Computed values

At the r²SCAN+rVV10 level, SiH2I2 adsorbed on methylated amorphous SiO<sub>2</sub> as a model for SiOCH, with 2.8 Si–CH<sub>3</sub> nm⁻² and 1.4 OH nm⁻² (in-plane cell area 1.45 nm²) (remark: one patch of a glass that a learned potential made; the slab may have a lower form) shows a change in the cell's dipole moment on adsorption (positive if its positive end points outward) of -0.10 e Å, a zero-point correction to the adsorption energy of 0.02 eV and a harmonic entropy of adsorption (250 °C, 1 bar) of -173 J/(mol K).